DFT (r2SCAN) gives Fe<sub>2</sub>MnAl (Amm2, no. 38) a mass density of 6.37 g/cm^3, an energy relative to competing phases of 36 meV/atom, an E<sub>coh</sub> per atom of 4.19 eV/atom and a DOS(E<sub>F</sub>) of 0.44 per eV per atom.